Computed values

triclinic CrMoTe4 (P1) / r²SCAN+rVV10 / magnetisation 0.008 T / spin polarisation at Fermi level -22 %
rhombohedral Ca3MnNiO6 (R-3c) / r²SCAN+U / magnetisation 0.092 T